Simulation summary

Q: What does HSE06@PBE give for a (110)-oriented surface of ordered Sn₀.₅Ge₀.₅O₂ [I4₁md, no. 109] (4.6 Å film)?
A: The electron affinity is 5.85 eV.

Task: estimate the DFT (PBE) result for the (10-10) surface of HfTi2C3 [P-3m1] (5.5 Å film).
Answer: density of states within about 0.2 eV of the Fermi level 0.734 states/eV per atom

Task: estimate the r2SCAN+rVV10 result for a sheet of 4H-SnS2 [P63mc] (3 layers).
Answer: electron affinity 5.34 eV
As measured, SnS2 (P-3m1) has an electron affinity of 4.24 eV.

Q: What does MACE-MPA-0 (machine-learned potential) give for a B_C center in TaSiC₂ [P4̄m2, no. 115] (1 in 16)?
A: The substitution energy is 1.00 eV.

Task: estimate the r2SCAN meta-GGA result for MgZnO2 [Pmn21].
Answer: energy of formation -2.22 eV/atom

Task: estimate the rVV10 result for a V_Sb⁰ center in ScGe₂SbTe₅ [P3m1, no. 156] (36-atom cell).
Answer: mean outward shift of the defect site's first shell of neighbours -0.093 Å and largest shift of a host atom 0.206 Å

Task: estimate the r2SCAN+rVV10 result for a (001)-oriented surface of TaAg [P4/nmm, no. 129] (18.1 Å film).
Answer: work function 4.77 eV

Task: estimate the PBE+D3(BJ) result for a two-dimensional crystal of ordered Hf₀.₅Zr₀.₅SeTe [Cm, no. 8] (2 layers).
Answer: cleavage energy 0.49 J/m2